First-principles data

Hf2Br6Cl (space group P-1), (001) surface, against: TiO2 by band alignment (HSE06, as a correction to r2SCAN+rVV10) => CBO with respect to rutile TiO$_{2}$ (HSE06, lowest-energy surface) 1.02 eV, hole barrier height from rutile TiO$_{2}$ (HSE06) -3.21 eV, limiting carrier injection barrier from rutile TiO$_{2}$ (HSE06) -3.21 eV